compound, symmetry, case, method, remark, energy of substitution [eV]
Cu3TaSe4, P-43m, "Te substituting for Se, 1 in 16", MACE-MPA-0 (machine-learned potential), -, 0.47
NiAl, "R3̄m, No. 166", "Au_{Ni}, under +1.6% of biaxial strain in the (0001) plane ({111} on the underlying cubic axes), 1 in 16", r2SCAN, -, 0.22
Ta₂NbC₃, "C2/m, No. 12", "S_{C} (site 2 of 2), 1 in 15", PBEsol, -, 0.91
ordered WSe₀.₅Te₁.₅, "P3m1, No. 156", "Bi_{Te} (site 3 of 3), 1 in 12", r2SCAN, doubtful: it includes the strain energy of another functional's geometry, 1.59
ordered SnS₁.₅Se₀.₅, "P3m1, No. 156", "As_{Se}, 1 in 4", LDA, -, 1.49
SnSiO4, C2221, "P substituting for O (site 1 of 2), 1 in 16", r2SCAN, doubtful: it includes the strain energy of another functional's geometry, 4.74
CdBr2, -, "In substituting for Cd in a sheet, 1 in 12", PBE, -, 0.85
Ge3Bi2Te6, Cm, "Al substituting for Ge (site 2 of 3), 1 in 9", LDA, doubtful: it includes the strain energy of another functional's geometry, -0.42
Ag₃As, "P6₃cm, No. 185", "Ge_{As}, 1 in 6", PBEsol, -, -0.17
WGe₂, "Immm, No. 71", "Ta_{W}, under +0.8% of biaxial strain in the (100) plane, 1 in 9", PBE, -, -0.78
SiO₂, "P1, No. 1", "Ag_{Si} (site 2 of 4), 1 in 8", MACE-MPA-0 (machine-learned potential), -, 10.65
ordered Ba₀.₅Sr₀.₅Si₂, "P3̄m1, No. 164", "Bi_{Si} (site 1 of 2), 1 in 16", r2SCAN, -, 0.76
magnesite (MgCO₃), "R3̄c, No. 167", "N_{O}, 1 in 18", MACE-MPA-0+D3(BJ) (machine-learned potential), -, 4.72
In₃Al₃P₅As, "P3m1, No. 156", "Pb_{In} (site 3 of 3), 1 in 12", PBEsol, -, 1.40
TiWAl₆, "C2/m, No. 12", "Ga_{Al} (next to 8 Al, 2 Ti and 2 W), 1 in 18", r2SCAN, -, 0.12
Ga₄TeSe₂S, "P3m1, No. 156", "Br_{S}, 1 in 4", PBEsol+D3(BJ), doubtful: it includes the strain energy of another functional's geometry, 0.81